Simulation summary

## BaMg2Se3 (space group Immm)
r²SCAN results
electronic dielectric constant: 5.24

## MgZrO3 (space group R-3)
HSE06 results
electronic dielectric constant: 3.68
wavenumber of the lowest optical phonon at the Γ point: 176 cm^-1
wavenumber of the highest vibrational mode at the Brillouin zone center with TO–LO splitting: 746 cm^-1

## La3YSc4O12 (space group Pm)
r²SCAN results
electronic dielectric constant: 4.56
wavenumber of the lowest optical phonon at the Γ point: 94 cm^-1
wavenumber of the highest vibrational mode at the Brillouin zone center with TO–LO splitting: 669 cm^-1
average polar-mode frequency ⟨ω⟩: 178 cm^-1

## SrZn2O3 (space group Immm)
r²SCAN results
electronic dielectric constant: 4.14
wavenumber of the lowest optical phonon at the Γ point: 96 cm^-1
wavenumber of the highest vibrational mode at the Brillouin zone center with TO–LO splitting: 647 cm^-1
average polar-mode frequency ⟨ω⟩: 165 cm^-1

## NaCeMo2O8 (space group I-4)
HSE06, on the structure from r2SCAN+U results
electronic dielectric constant: 3.75

## KRbSbF5 (space group Cmcm, orthorhombic)
HSE06 results
electronic dielectric constant: 2.13
wavenumber of the lowest optical phonon at the Γ point: 16 cm^-1
wavenumber of the highest vibrational mode at the Brillouin zone center with TO–LO splitting: 554 cm^-1

## MnAg2SiS4 (space group I-4, tetragonal)
HSE06, on the structure from r2SCAN results
electronic dielectric constant: 5.36

## HgMg2Te3 (space group Cc, monoclinic)
HSEsol results
electronic dielectric constant: 6.40
wavenumber of the lowest optical phonon at the Γ point: 26 cm^-1
wavenumber of the highest vibrational mode at the Brillouin zone center with TO–LO splitting: 281 cm^-1